First-principles data

With PET-MAD-S 1.6 (machine-learned potential), we obtain for Nb<sub>2</sub>AsP in Imm2, #44 a bulk modulus of 163 GPa.
With HSE06, we obtain for the Hf<sub>La</sub> defect (site 3 of 3) in La<sub>3</sub>ScO<sub>6</sub> in R3, #146 (site fraction 1/9) a calculated widest gap near the Fermi level of 3.551 eV, a calculated gap between filled and empty levels of 1.117 eV, a net spin moment of the cell of 1 μB and a largest spin moment on one atom of 0.083 μB.
Calculations on an ultrathin sheet of tantalum(IV) selenide with PBEsol yield a lattice constant a of 3.434 Å, a mean distance to the nearest neighbour of 2.585 Å, a height between the outermost atoms of 3.316 Å and a mean distance from Se to its 3 nearest neighbours of 2.585 Å.
With r2SCAN, we obtain for the (100) surface of Sc2O3 in C2/m (22.5 Å film) a surface energy of 1.19 J/m².